Calculated properties

The reaction O-H* + ZrCl4 → O-ZrCl3* + HCl (first ligand exchange) on alpha-cristobalite SiO2 (101) surface, single silanol coverage 4.9 /nm² (slab model with a 1.63 nm² lateral cell) was studied in transition-state theory on RPBE//r2SCAN+rVV10 (remark: r2SCAN+rVV10 missed its lab check on barriers; a lower path may exist; the saddle may be that of another motion), where its log10 of the rate of crossing the barrier in s⁻¹ (from the gas at 1 Torr, per free site, 300 °C) equals -4.5 and its log10 of the rate of crossing the barrier in s⁻¹ (from the gas at 1 Torr, per free site, 400 °C) equals -3.6.
The reaction H2O(g) → OH* + H* (dissociative adsorption) at the two atoms of one dimer (bare Si and bare Si) on bare silicon (001) wafer surface, 2×1 reconstructed (slab model with a 2.36 nm² lateral cell) was studied in transition-state theory on rev-vdW-DF2//r2SCAN+rVV10 (remark: r2SCAN+rVV10 missed its lab check on barriers), where its log10 of the rate of crossing the barrier in s⁻¹ (from the gas at 1 Torr, per free site, 600 °C) equals 4.9, its log10 of the rate of crossing the barrier in s⁻¹ (from the gas at 1 Torr, per free site, 800 °C) equals 4.5, its log10 of the rate of crossing the barrier in s⁻¹ (from the gas at 1 Torr, per free site, 1000 °C) equals 4.2, its log10 of the rate constant of crossing the barrier in s⁻¹ (from the adsorbed state, 400 °C) equals 11.0, its log10 of the rate constant of crossing the barrier in s⁻¹ (from the adsorbed state, 600 °C) equals 11.3 and its log10 of the rate constant of crossing the barrier in s⁻¹ (from the adsorbed state, 800 °C) equals 11.6.